First-principles data

NpHfC₂ [Fm3̄m, No. 225] was studied in r²SCAN+rVV10, where its net moment equals 0.54 μB per atom.

Within r2SCAN, CaMgV2O4 [R-3m] is found to have a net moment of 0.00 μB per atom.

Within r²SCAN+U, MnVO₄ [P1̄, No. 2] is found to have a net moment of 0.00 μB per atom.

ArFeF₄ [P2₁/c, No. 14] was studied in r²SCAN+rVV10, where its net moment equals 0.00 μB per atom.

NaRhSnBr₆ [R3, No. 146] was studied in vdW-DF-cx, where its net moment equals 0.00 μB per atom.

BiMgO2I [P4mm] was studied in r²SCAN+rVV10, where its net moment equals 0.00 μB per atom.

Within r²SCAN+rVV10, Cs₂HgGeO₄ [C2, No. 5] is found to have a net moment of 0.00 μB per atom.

SiNH₂Cl₆ [P1, No. 1] was studied in r²SCAN+D4, where its net moment equals 0.00 μB per atom.

Within r2SCAN, Ba₂NdRuO₆ [C2/m, No. 12] (remark: 4f moments left out) is found to have a net moment of 0.00 μB per atom.

LiMn₆Ge₄Si₂ [P6/mmm, No. 191] was studied in PBE, where its net moment equals 0.94 μB per atom.

Within r2SCAN, CsCo₂O(BO₃) [P6̄2c, No. 190] is found to have a net moment of 0.00 μB per atom.

Sc₂Cl₃ [Pbam, No. 55] was studied in r2SCAN, where its net moment equals 0.00 μB per atom.

CsZnScSe3 [Cmcm] was studied in r²SCAN+rVV10, where its net moment equals 0.00 μB per atom.

K₂CuMoF₆ [P3̄m1, No. 164] was studied in r²SCAN+U, where its net moment equals 0.00 μB per atom.

montroydite (HgO) [Pnma] was studied in rev-vdW-DF2, where its net moment equals 0.00 μB per atom.

Within r2SCAN, Sc₃Ti₅Nb₈ [Pm3̄m, No. 221] is found to have a net moment of 0.18 μB per atom.